First-principles data

a-InGaZnO4 (low density, 5.24 g/cc), Ga atom (bonded to 4 O at 1.81 to 1.87 Å), undefected host, quenched structure no. 6 | r2SCAN with semicore states (remark: such values missed their lab check; a learned potential made the glass) | quadrupole interaction constant C_Q of the ⁷¹Ga nucleus: -13.6 MHz
amorphous Ga2O3 (a-Ga2O3), Ga atom (bonded to 5 O at 1.87 to 1.98 Å) (the lower in coupling of 2 such), undefected host, quenched structure no. 4 | LAK on r2SCAN geometries (remark: such values missed their lab check; a learned potential made the glass; the sign means little, as η is near 1) | quadrupole interaction constant C_Q of the ⁷¹Ga nucleus: -9.7 MHz
amorphous In-Ga-Zn oxide (In:Ga:Zn = 1:3:2), Ga atom (bonded to 5 O; 2.42 Å from the defect) at an O vacancy holding two H (charge +2; as one H on metal and a hydroxyl; the missing O was bonded to 1 In, 1 Ga and 2 Zn; nearest metals Ga at 1.7 Å, Zn at 2.1 Å, Zn at 2.3 Å, In at 2.8 Å and Ga at 3.5 Å) | DFT (r2SCAN) (remark: such values missed their lab check; a learned potential made the glass; the sign means little, as η is near 1) | quadrupole interaction constant C_Q of the ⁷¹Ga nucleus: -7.0 MHz | quadrupole asymmetry parameter η: 0.97
amorphous multicomponent oxide with In, Ga and Zn cations in a mole ratio of 1:1:4, Ga atom (bonded to 4 O; 3.70 Å from the defect) at an O vacancy (charge +2; the missing O was bonded to 1 In, 1 Ga and 2 Zn; nearest metals Zn at 1.7 Å, Zn at 2.1 Å, Ga at 2.3 Å, In at 2.7 Å and Zn at 3.1 Å) | LAK on r2SCAN geometries (remark: such values missed their lab check; a learned potential made the glass) | quadrupole interaction constant C_Q of the ⁷¹Ga nucleus: 16.8 MHz